C12H19Cl3O2 (space group P21) was studied in r2SCAN+rVV10, where its elastic constant (C44) equals 4.9 GPa, its elastic constant (C55) equals 7.9 GPa, its elastic constant (C66) equals 6.7 GPa, its elastic constant (C15) equals -4.4 GPa, its elastic constant (C25) equals 1.1 GPa and its elastic constant (C35) equals 2.7 GPa.